Calculated properties

ωB97X-D3(BJ) run on saddle point for the gas-phase SiH2I2 + Ga(CH3)3 → SiHI2CH3 + GaH(CH3)2 ligand-exchange reaction, on the singlet surface finished: length of the developing gallium–hydrogen bond = 1.75 Å, Mayer bond order of the incipient Ga···H bond = 0.32